TiMnSb (space group P4/nmm) by r2SCAN+rVV10 => calculated energy gap 0.0 eV
Zr8Co3Cu (space group C222), -0.5% biaxial strain in the (010) plane by EAM (force field) => mean atomic volume 18 Å³ per atom
PdGeO3 (space group C2/m) by rev-vdW-DF2 => hole conductivity effective mass (directional harmonic mean) 3.217 m0, 50th-percentile optical transition energy 5.148 eV
Cs3NbO4 (space group I-42m) by SevenNet-l3i5 (machine-learned potential) => mean atomic volume 28 Å³ per atom